Simulation summary

Compound & Symmetry & System & Functional & Remark & Result \\
\hline
NaScAs2O7 & C2, no. 5 & - & DFT (PBEsol) & without LO-TO splitting & top zone-centre optical mode 888 cm^-1 \\
AlIn3Ge2S2 & C2, no. 5 & constrained to the AlIn3Si2S2 lattice & GW (G0W0@HSE06) & - & theoretical bandgap 1.39 eV \\
MnPt2 & Immm, no. 71 & - & r2SCAN meta-GGA & not the ground state; without LO-TO splitting & top zone-centre optical mode 211 cm^-1 \\
Nb8NiRu3 & C2/m, no. 12 & - & SevenNet-0 (machine-learned potential) & doubtful: it relaxed to a cell whose proportions differ from the given one's by over 8% & θ_D from the mean sound velocity 152.3 K \\